{"compound": "ordered W0.5Mo0.5STe", "space_group": "P2/m", "system": "sheet, 3-layer stack", "method": "GW (G0W0@r2SCAN)", "calculated VBM–CBM gap [eV]": 0.85}
{"compound": "Pt", "space_group": "I4/mmm", "system": "(110) surface, 11.9 Å film", "measured": "bulk Pt (phase not stated): band gap = 0 eV (a metal, no gap)", "method": "DFT-HSE06", "calculated VBM–CBM gap [eV]": 0.00}